r2SCAN run on (111)-oriented Ni8N surface [Fm-3m], 12.3 Å film finished: ⟨dNN⟩ = 1.991 Å, slab thickness d between the centres of the outermost atoms = 10.29 Å, min. internuclear distance = 1.832 Å
PBEsol run on (10-10)-oriented ErCuAl surface [P-62m], 6.0 Å film finished: ⟨dNN⟩ = 2.627 Å, slab thickness d between the centres of the outermost atoms = 4.865 Å, min. internuclear distance = 2.525 Å
r2SCAN run on (010)-oriented LiFePb2O6 surface [C2/c], 7.9 Å film (remark: not the ground state) finished: ⟨dNN⟩ = 1.908 Å, slab thickness d between the centres of the outermost atoms = 6.139 Å, min. internuclear distance = 1.756 Å
r2SCAN run on Sc2Zr2N3 [C2/m], (001) surface, 16.3 Å film finished: ⟨dNN⟩ = 2.177 Å, slab thickness d between the centres of the outermost atoms = 14.69 Å, min. internuclear distance = 2.079 Å
PBEsol run on (001)-oriented PuB12 surface [Fm-3m], 7.4 Å film finished: ⟨dNN⟩ = 1.743 Å, slab thickness d between the centres of the outermost atoms = 5.968 Å, min. internuclear distance = 1.633 Å
r2SCAN run on HfNbCSn [P63mc], (10-10) surface, 8.4 Å film finished: ⟨dNN⟩ = 2.371 Å, slab thickness d between the centres of the outermost atoms = 7.470 Å, min. internuclear distance = 2.120 Å
r2SCAN run on (010)-oriented SrZnSb2 surface [Pnma], 10.9 Å film finished: ⟨dNN⟩ = 2.930 Å, slab thickness d between the centres of the outermost atoms = 9.252 Å, min. internuclear distance = 2.596 Å
r2SCAN run on (100)-oriented Y2RhAl4Ge2 surface [I4/mmm], 4.2 Å film finished: ⟨dNN⟩ = 2.634 Å, slab thickness d between the centres of the outermost atoms = 2.793 Å, min. internuclear distance = 2.506 Å
r2SCAN run on (110)-oriented BaSrPt surface [F-43m], 15.8 Å film finished: ⟨dNN⟩ = 3.152 Å, slab thickness d between the centres of the outermost atoms = 13.67 Å, min. internuclear distance = 3.012 Å
r2SCAN run on (10-10)-oriented CoSn surface [P6_3/mmc], 13.3 Å film finished: ⟨dNN⟩ = 2.503 Å, slab thickness d between the centres of the outermost atoms = 11.66 Å, min. internuclear distance = 2.398 Å
r2SCAN run on (110)-oriented AgBO2 surface [I-42d], 11.5 Å film finished: ⟨dNN⟩ = 1.677 Å, slab thickness d between the centres of the outermost atoms = 10.79 Å, min. internuclear distance = 1.341 Å
r2SCAN run on (11-20)-oriented BaRhPd2Ga4 surface [R-3m], 8.5 Å film finished: ⟨dNN⟩ = 2.635 Å, slab thickness d between the centres of the outermost atoms = 7.059 Å, min. internuclear distance = 2.463 Å
r2SCAN run on (101)-oriented Sr3Ti2O6 surface [I4/mmm], 7.6 Å film finished: ⟨dNN⟩ = 2.074 Å, slab thickness d between the centres of the outermost atoms = 7.194 Å, min. internuclear distance = 1.787 Å
r2SCAN run on (010)-oriented Ga4N2PAs surface [Cm], 3.5 Å film finished: ⟨dNN⟩ = 1.959 Å, slab thickness d between the centres of the outermost atoms = 3.019 Å, min. internuclear distance = 1.832 Å
PBEsol run on (11-20)-oriented K5AuP2 surface [R-3m], 13.9 Å film finished: ⟨dNN⟩ = 2.910 Å, slab thickness d between the centres of the outermost atoms = 12.03 Å, min. internuclear distance = 2.379 Å
r2SCAN run on (11-20)-oriented LaPtAs surface [P-6m2], 4.3 Å film finished: ⟨dNN⟩ = 2.636 Å, slab thickness d between the centres of the outermost atoms = 2.624 Å, min. internuclear distance = 2.504 Å
r2SCAN run on (001)-oriented ordered Cd0.8Hg0.2O surface [I4/m], 4.7 Å film finished: ⟨dNN⟩ = 2.347 Å, slab thickness d between the centres of the outermost atoms = 2.512 Å, min. internuclear distance = 2.334 Å
r2SCAN run on (110)-oriented VIr2Zn surface [P4/mmm], 5.9 Å film finished: ⟨dNN⟩ = 2.541 Å, slab thickness d between the centres of the outermost atoms = 4.503 Å, min. internuclear distance = 2.469 Å
r2SCAN run on (100)-oriented Mg3WRh4 surface [I4/mmm], 6.5 Å film finished: ⟨dNN⟩ = 2.580 Å, slab thickness d between the centres of the outermost atoms = 4.820 Å, min. internuclear distance = 2.501 Å
HSE06 run on (010)-oriented SrScCuTe3 surface [P2_1/m], 4.2 Å film finished: ⟨dNN⟩ = 2.742 Å, slab thickness d between the centres of the outermost atoms = 3.542 Å, min. internuclear distance = 2.522 Å
HSE06 run on (010)-oriented MgZn2Te3 surface [Cc], 19.8 Å film finished: ⟨dNN⟩ = 2.662 Å, slab thickness d between the centres of the outermost atoms = 18.08 Å, min. internuclear distance = 2.587 Å
r2SCAN run on (001)-oriented Sc6Ru5Ge surface [Immm], 13.5 Å film finished: ⟨dNN⟩ = 2.732 Å, slab thickness d between the centres of the outermost atoms = 11.45 Å, min. internuclear distance = 2.667 Å
r2SCAN run on (100)-oriented CaMgIn surface [P4/nmm], 8.9 Å film finished: ⟨dNN⟩ = 3.063 Å, slab thickness d between the centres of the outermost atoms = 6.536 Å, min. internuclear distance = 2.969 Å
r2SCAN run on Ta3V2C5 [C2/m], (100) surface, 4.4 Å film finished: ⟨dNN⟩ = 1.978 Å, slab thickness d between the centres of the outermost atoms = 3.235 Å, min. internuclear distance = 1.888 Å
r2SCAN run on (110)-oriented LaYAgAl surface [P4mm], 10.1 Å film finished: ⟨dNN⟩ = 3.047 Å, slab thickness d between the centres of the outermost atoms = 7.749 Å, min. internuclear distance = 2.925 Å
PBEsol run on (11-20)-oriented FeCo5Pd2 surface [P3m1], 3.8 Å film finished: ⟨dNN⟩ = 2.375 Å, slab thickness d between the centres of the outermost atoms = 2.822 Å, min. internuclear distance = 2.193 Å
PBEsol run on (10-10)-oriented MgGdAg surface [P-62m], 6.6 Å film (remark: not the ground state; doubtful: the cell's symmetry or starting geometry may have kept it from a lower structure) finished: ⟨dNN⟩ = 2.899 Å, slab thickness d between the centres of the outermost atoms = 5.635 Å, min. internuclear distance = 2.785 Å
r2SCAN run on (001)-oriented HfFeGe surface [I4/mmm], 6.6 Å film finished: ⟨dNN⟩ = 2.643 Å, slab thickness d between the centres of the outermost atoms = 4.159 Å, min. internuclear distance = 2.638 Å
r2SCAN run on (100)-oriented ZrInAl2 surface [I-4m2], 6.0 Å film finished: ⟨dNN⟩ = 2.824 Å, slab thickness d between the centres of the outermost atoms = 4.400 Å, min. internuclear distance = 2.781 Å
PBEsol run on (100)-oriented PtAl3 surface [Pnma], 6.8 Å film finished: ⟨dNN⟩ = 2.492 Å, slab thickness d between the centres of the outermost atoms = 5.869 Å, min. internuclear distance = 2.483 Å
r2SCAN run on (001)-oriented CoCrP2 surface [P2_1/m], 17.3 Å film finished: ⟨dNN⟩ = 2.231 Å, slab thickness d between the centres of the outermost atoms = 16.52 Å, min. internuclear distance = 2.147 Å
HSE06 run on (010)-oriented RbGaP surface [C2/m], 4.0 Å film finished: ⟨dNN⟩ = 2.641 Å, slab thickness d between the centres of the outermost atoms = 3.463 Å, min. internuclear distance = 2.311 Å